freestanding Hf0.5Zr0.5O2 membrane with (100) faces and 6 cation layers, derived from the polar oIII polymorph (Pca2_1), polar axis c, Hf and Zr in alternate planes, 1×2 cell, bare, doped with 1 Ti for Hf per 51 Å² cell, dopants in the outermost cation layer at the face with the lower vacuum level before doping / r2SCAN on r2SCAN+rVV10 geometries (remark: not checked against measurements) / solution energy (taking up rutile TiO2 and giving off monoclinic HfO2): -0.647 eV per Ti / change on doping in the vacuum-level step (face with the higher vacuum level before doping minus face with the lower vacuum level before doping): -0.85 eV